formula & method & remark & surface reaction energy ΔE, each adsorbate in its own cell [eV] \\
\hline
reaction RhO(MeCp)* → Rh(MeCp)* + O* on Rh(100) & r2SCAN+rVV10//rev-vdW-DF2 & this method puts whole depositions too far uphill; a bond is so stretched that an adsorbate may be little more than its pieces; a ligand is bound by another atom than usual; an adsorbate's ring lies on the surface, and has nearly left its metal & -0.35 \\
NH$_{3}$(ads) → NH$_{2}$(ads) + H(ads) on the Ir(100) surface & r2SCAN+rVV10//rev-vdW-DF2 & not checked against measurements & -0.46 \\